First-principles data

ωB97M-V/SMD//B3LYP-D4 gives the aqueous oxidation of the Si-Si bond of Si(SiH3)2F-SiH3 (a cluster model of silicon) by ClO⁻ (3 further explicit waters, etchant at 1 mol/L, multistep oxidation) (remark: this method missed its lab check) a Gibbs energy of the reactant complex relative to the separated reactants (25 °C) of 31.3 kJ/mol, a Gibbs energy of the intermediate relative to the separated reactants (adduct, 25 °C) of -0.2 kJ/mol, a Gibbs energy of the second transition state relative to the separated reactants (Si-O forms, Si-Si breaks and O-Cl breaks, 25 °C) of 33.3 kJ/mol and a Gibbs energy of the product complex relative to the separated reactants (25 °C) of -490.0 kJ/mol.
HSE06 ΔSCF gives an O atom (bonded to 1 Ga at 1.84 Å and 2 Zn at 1.89 to 1.92 Å; 2.7 Å from the defect's centre; 1.4 Å into the amorphous InGa3Zn2O8 from the interface) at a Ga vacancy with added H (charge -2; 1.6 Å into the amorphous InGa3Zn2O8 from the interface) in a stack of amorphous Al₂O₃ film on amorphous InGa₃Zn₂O₈ (remark: atoms' shifts narrowly missed their lab check; one small model of the interface; includes a wider rearrangement of the stack; atoms move off their sites) a core-level O 1s binding-energy shift (relative to the same atom without the defect) of -1.05 eV.
rev-vdW-DF2//r²SCAN+rVV10 predicts that the reaction Ta-N-H* + Si2Cl6 → Ta-N-Si(SiCl3)Cl2* + HCl (next cycle's ligand exchange; following N-H* + TaCl5 → N-TaCl4* + HCl and then N-TaCl4* + NH3 → N-TaCl3(NH2)* + HCl and then N-TaCl3(NH2)* + NH3 → N-TaCl2(NH2)2* + HCl and then N-TaCl2(NH2)2* + NH3 → N-TaCl(NH2)3* + HCl and then N-TaCl(NH2)3* + NH3 → N-Ta(NH2)4* + HCl; the grafted Ta is bonded to one NH of the surface; SiCl3 = trichlorosilyl) on β-Si₃N₄(0001) slab with 6.0 NH₂ and 6.0 NH surface sites per nm² (simulation cell of area 1.50 nm²) (remark: not checked against measurements) has an adsorption energy before reaction (negative if bound) of -1.47 eV.
G0W0 from r²SCAN + r²SCAN relaxation energies gives the Ptᵢ defect in monoclinic Al₇InN₈ (space group Cm, No. 8) (alloy with ordered site occupancies) (remark: a lower state may be missing; spin-orbit coupling matters here, and is left out; less sure for a partly filled d or f shell; the host's gap may be too narrow; not converged with the cell's size; not checked against measurements) a transition level above valence band (+1/0) of 1.49 eV.
DFT-r2SCAN predicts that Mn-doped InGaZnO₄ (R3m, 11.1% of Zn sites substituted, 1.4×10²¹ cm⁻³) (Ga/Zn layer-ordered crystal, periodic neutral dopants, pristine r2SCAN cell, no SOC) (remark: not checked against measurements) has a calculated band gap of the undoped host of 1.749 eV and a calculated gap between the doped cell's filled and empty bands (at the sampled k-points) of 0.107 eV.
DFT-HSE06 gives Sc on Hf's site next to Ti on Hf's site in monoclinic HfO2 (space group P21/c) (charge 0, spin 1/2, about C1 symmetry, nucleus: O with 3 Hf at 2.05 to 2.20 Å, 2.6 Å from the atom with the most spin) (remark: a lower, rearranged state exists) a net p spin on the atom (in its PAW sphere) of 0.079 electrons.
r²SCAN with half a core hole predicts that an O atom (neighbours Ga at 1.89 Å (which has 4 O), Ga at 1.96 Å (5 O), Ga at 2.17 Å (5 O), Ga at 2.18 Å (5 O)) in amorphous Ga-Zn-O with Ga:Zn = 2:1 (defect-free, melt-quenched sample 2, broadened by 1 eV, energy scale aligned to the experimental peak of ZnO) (remark: not checked against measurements; a learned potential made the glass) has a peak cross-section of the O K-edge absorption (1st of 3 peaks) of 1.33 Mb, a peak cross-section of the O K-edge absorption (2nd of 3 peaks) of 0.83 Mb and a peak cross-section of the O K-edge absorption (3rd of 3 peaks) of 0.50 Mb.
HSE06-D3(BJ)//r²SCAN+rVV10 predicts that the reaction La* + 3 Cl* + 3 CF3COOH(g) → La vacancy + La(CF3COO)3(g) + 3 HCl(g) at a top La atom (originally bonded to 8 Cl) on LaCl₃ (101̄0) surface (cell area 1.96 nm²) (remark: r2SCAN+rVV10 missed its lab check on which materials etch) has an overall reaction energy per atom removed of 4.71 eV.